Calculated properties

Formula; Theory; Excess of the least direct gap over the band gap by DD-r2SCANH [eV]
Ruddlesden-Popper Ba2ZrS4; DD-r2SCANH with spin-orbit coupling; 0.13